DFT results

Q: What does DFT-PBE give for Co1 Dy2 P2 [P-3m1, No. 164]?
A: The lattice constant a is 3.898 Å and the lattice constant c is 14.50 Å.

Q: What does DFT-HSE06 give for CuSbS2 [Pnma] (+1% uniaxial strain along [001])?
A: The computed smallest direct gap is 1.911 eV.
When unstrained CuSbS2 (Pnma) is measured, the smallest direct gap is 1.6 eV (300 K, optical absorption).